Calculated properties

Nb4Al2CN in P-31m
functional: PET-OMat-S (machine-learned potential)
remark: without LO-TO splitting
highest phonon wavenumber at q = 0 (without LO–TO splitting): 628 cm⁻¹